Simulation summary

- Ag substituting for Al at the Σ5 (310)[001] symmetric tilt grain boundary in θ-CuAl2, 1.1 solute atoms per nm²: r2SCAN + Landauer transport (remark: this method missed its lab check on pure metals' clean boundaries; may include another fault beside the boundary; may not be converged) added area-specific resistance vs. the undoped boundary 0.064 fΩ m², specific resistance (resistance × area) 0.567 fΩ m², ⟨R⟩, average electron reflection probability 34.4 %, Landauer G/A 0.6072 ×10¹⁵ S/m²
- Sn at the Σ3 (112)[1-10] symmetric tilt grain boundary (coherent twin) in bcc W, substituting for W, 1.36 solute atoms per nm²: PBEsol + spin-orbit coupling + Landauer transport (remark: the same calculation in r2SCAN missed its lab check on pure metals' clean boundaries; the functionals differ widely on the added resistance; may not be converged) added area-specific resistance vs. the undoped boundary 0.17 fΩ m², specific resistance (resistance × area) 1.36 fΩ m², ⟨R⟩, average electron reflection probability 51.5 %, Landauer G/A 0.3794 ×10¹⁵ S/m²
- asymmetric high-angle Σ27 GB in fcc Ir (35.4°) with (1 -4 1) and (-11 -4 5) terminating planes and interstitial O, site ranked 1 of 123 from the most stable by a learned potential, 1.06 solute atoms per nm²: PBEsol + spin-orbit coupling + Landauer transport (remark: the same calculation in r2SCAN missed its lab check on pure metals' clean boundaries) added area-specific resistance vs. the undoped boundary 0.025 fΩ m², specific resistance (resistance × area) 0.674 fΩ m², mean electron reflectivity seen from the (1 -4 1) grain 56.7 %, mean electron reflectivity seen from the (-11 -4 5) grain 56.4 %, Landauer G/A 0.8391 ×10¹⁵ S/m²
- N solute at the fcc Cu Σ7 (321)[-111] STGB, interstitial, 4.18 solute atoms per nm²: PBEsol + Landauer transport (remark: the same calculation in r2SCAN missed its lab check on pure metals' clean boundaries; may not be converged) added area-specific resistance vs. the undoped boundary 0.689 fΩ m², specific resistance (resistance × area) 0.844 fΩ m², ⟨R⟩, average electron reflection probability 49.1 %, Landauer G/A 0.5823 ×10¹⁵ S/m²
- ruthenium occupying nickel sites at a Σ7 (321)/[-111] symmetrical tilt boundary in NiAl with the CsCl structure, 3.26 solute atoms per nm²: LAK + Landauer transport (remark: the same calculation in r2SCAN missed its lab check on pure metals' clean boundaries; may not be converged) added area-specific resistance vs. the undoped boundary 0.222 fΩ m², specific resistance (resistance × area) 1.01 fΩ m², ⟨R⟩, average electron reflection probability 51.4 %, Landauer G/A 0.5073 ×10¹⁵ S/m²
- Ni at the Σ = 9 (221)[1-10] symmetric tilt grain boundary in fcc Rh, substituting for Rh, 4.62 solute atoms per nm²: r2SCAN + Landauer transport (remark: this method missed its lab check on pure metals' clean boundaries; what a magnetic solute adds depends strongly on the functional; the functionals differ on the solute's moment; may not be converged) added area-specific resistance vs. the undoped boundary 0.094 fΩ m², specific resistance (resistance × area) 0.498 fΩ m², ⟨R⟩, average electron reflection probability 52.9 %, Landauer G/A 1.062 ×10¹⁵ S/m²
- Co substituting for Al at the Σ7 (321)[-111] symmetric tilt grain boundary in CsCl-type RuAl, 1.0 solute atoms per nm²: r2SCAN + Landauer transport (remark: this method missed its lab check on pure metals' clean boundaries; what a magnetic solute adds depends strongly on the functional; may not be converged) added area-specific resistance vs. the undoped boundary -0.040 fΩ m², specific resistance (resistance × area) 1.07 fΩ m², ⟨R⟩, average electron reflection probability 59.5 %, Landauer G/A 0.5537 ×10¹⁵ S/m²
- Ni at the (21-31) twin boundary in hcp Ru, substituting for Ru, 3.21 solute atoms per nm²: PBEsol + Landauer transport (remark: the same calculation in r2SCAN missed its lab check on pure metals' clean boundaries; may not be converged) added area-specific resistance vs. the undoped boundary 0.038 fΩ m², specific resistance (resistance × area) 0.805 fΩ m², ⟨R⟩, average electron reflection probability 54.8 %, Landauer G/A 0.6807 ×10¹⁵ S/m²
- Mg at the Σ11 (113)[1-10] symmetric tilt grain boundary in bcc Mo, substituting for Mo, 1.01 solute atoms per nm²: LAK + Landauer transport (remark: the same calculation in r2SCAN missed its lab check on pure metals' clean boundaries; may not be converged; the boundary changed form in its last relaxation) added area-specific resistance vs. the undoped boundary 0.024 fΩ m², specific resistance (resistance × area) 0.934 fΩ m², ⟨R⟩, average electron reflection probability 52.3 %, Landauer G/A 0.5601 ×10¹⁵ S/m²
- Co substituting for Ti at the (101) twin boundary in C54 TiSi2, 2.49 solute atoms per nm², with a the shortest axis and c the longest: PBEsol + Landauer transport (remark: the same calculation in r2SCAN missed its lab check on pure metals' clean boundaries; may not be converged) added area-specific resistance vs. the undoped boundary 1.56 fΩ m², specific resistance (resistance × area) 2.53 fΩ m², ⟨R⟩, average electron reflection probability 61.9 %, Landauer G/A 0.2447 ×10¹⁵ S/m²
- O_i at the (101) twin boundary in NiSi (MnP structure), 0.99 solute atoms per nm²: r2SCAN + Landauer transport (remark: this method missed its lab check on pure metals' clean boundaries; a lower structure may exist; may not be converged) added area-specific resistance vs. the undoped boundary 0.63 fΩ m², specific resistance (resistance × area) 2.30 fΩ m²
- H at the Σ5 [001] symmetric tilt grain boundary with (310) boundary plane in fcc Al, interstitial, 3.96 solute atoms per nm²: r2SCAN + Landauer transport (remark: this method missed its lab check on pure metals' clean boundaries; the solute changed the boundary's structure; may not be converged) added area-specific resistance vs. the undoped boundary 0.075 fΩ m², specific resistance (resistance × area) 0.420 fΩ m², ⟨R⟩, average electron reflection probability 37.7 %, Landauer G/A 0.8965 ×10¹⁵ S/m²